At the PBE level, Na$_3$ScI$_6$ (Fm$\bar{3}$m, No. 225) (at a pressure of 4.5 GPa) shows a calculated energy band gap of 2.06 eV. At the MS2 level, YSnPI$_2$ (P$\bar{6}$m2, No. 187) (at a pressure of 6 GPa) shows a calculated energy band gap of 0.00 eV. At the B3LYP level, B4 magnesium monosulfide (initial space group Cmc21) shows a calculated energy band gap of 4.99 eV. At the PBE0@PBE level, zinc metasilicate (Ibam, No. 72) ((100)-plane biaxial strain: +1%) shows a calculated energy band gap of 6.18 eV. According to PBEsol, a freestanding sheet of LaOBiS$_2$ (+3% in-plane biaxial strain) has a calculated energy band gap of 0.91 eV. According to HSE06@PBE, YLuSi2O7 (C2) (+1.6% biaxial strain in the (001) plane) has a calculated energy band gap of 6.32 eV. According to LDA, SrCaRu$_2$O$_6$ (I$\bar{4}$2m, No. 121) (+2% uniaxial deformation along [100]) has a calculated energy band gap of 0.00 eV. At the PBE level, ordered Ga$_{0.5}$Al$_{0.5}$N (P4/mmm, No. 123) (-2% uniaxial deformation along [001]) shows a calculated energy band gap of 1.03 eV.